Calculated properties

Task: estimate the PBE result for the (11-20) surface plane of trigonal ordered In0.5Al0.5N (P3m1) (10.0 Å thick film).
Answer: electron affinity 4.3 eV

Task: estimate the LDA result for the (11-20) surface plane of rhombohedral ordered Ga0.5Al0.5P0.25As0.75 (R3m) (7.9 Å thick film).
Answer: electron affinity 4.4 eV

Task: estimate the PBE result for the (001) surface plane of aragonite-type SrCO3 (4.3 Å thick film).
Answer: electron affinity 1.3 eV

Task: estimate the r2SCAN+D3(BJ) result for a sheet of SnF4 (I4/mmm) (2 layers).
Answer: electron affinity 6.6 eV

Q: What does PBE0@PBE give for the (110) surface plane of tetragonal SnHfO4 (I4_1md) (9.7 Å thick film)?
A: The electron affinity is 4.6 eV.

Task: estimate the HSE06@PBE result for a (010) film of GaAl2P3 (about 12 Å thick ({110} on the underlying cubic axes), with Sb for the outermost P).
Answer: electron affinity 3.8 eV

Task: estimate the PBE+D4 result for the (110) surface plane of zinc-blende GaP (3.8 Å thick film).
Answer: electron affinity 3.7 eV
Measurements on the (110) surface of GaP (F-43m) find an electron affinity of 3.45 eV (single crystal, (110) face, cleaved surface, approximate preliminary value, photoemission).

Task: estimate the PBE result for the (11-20) surface plane of trigonal Cd2HgS2Se (P3m1) (6.4 Å thick film).
Answer: electron affinity 4.4 eV